Within PBEsol, the band of the O-H stretch of weakly hydrogen-bonded OH bonded to Si (the lower in wavenumber of 2 such; one mode per cell) at the reacting site before the step O-H* + Hf(OEt)4 → O-Hf(OEt)3* + EtOH on α-cristobalite SiO2(101) surface with 4.9 single silanol groups per nm² (lateral cell size 1.6 nm²) (remark: not checked against measurements; rough, from few k-points) is found to have an absolute IR intensity A per cell (E ∥ surface, both directions summed) of 540 km/mol.
The band of the antisymmetric N-H stretch of weakly hydrogen-bonded NH2 bonded to Hf and Si (one mode per cell) at the reacting site after the step N-H* + HfCl4 → N-HfCl3* + HCl on amorphous Si3N4 at surface coverages of 4.3 nm⁻² for NH2 and 4.3 nm⁻² for NH (lateral cell size 1.2 nm²) was studied in r2SCAN+rVV10 (remark: not checked against measurements; one small patch, and a learned potential made the glass; the product may have lower forms), where its IR intensity per cell with the field normal to the surface equals 7.1 km/mol.
The band of the symmetric Ge-H stretch of GeH3 bonded to Ge (2 modes per cell) at the reacting site after the step Ge2H6(g) → GeH3* + GeH3* (at two bonded surface atoms (bare Ge and bare Ge)) on otherwise H-covered Si(110) (1.3 nm² cell) was studied in rev-vdW-DF2 (remark: not checked against measurements; the product may have lower forms), where its IR intensity per cell with the field normal to the surface equals 66 km/mol.
Within r2SCAN+rVV10, the band of the rock of CH3 bonded to Ga (the higher in wavenumber of 2 such; 2 modes per cell) at the reacting site before the step O-GaMe2* + H2O → O-GaMe(OH)* + CH4 (earlier: GaMe3 binds at O-H and loses Me as CH4) on InGaZnO4 (amorphous, surface OH: 6.9 nm⁻²) (lateral cell size 1.2 nm²) (remark: not checked against measurements; one small patch, and a learned potential made the glass) is found to have an IR intensity per cell with the field normal to the surface of 25 km/mol.